DFT results

crystal	case	functional	remark	stable charge across the gap of β-Ga2O3 [e]
near-interface O vacancy in a-Al2O3/β-Ga2O3(-201)	3.4 Å into the amorphous Al2O3 from interface 1, at a site bonded to 3 Al	r2SCAN meta-GGA	one site in one model; shallow levels aren't counted; a lower structure may be missing	2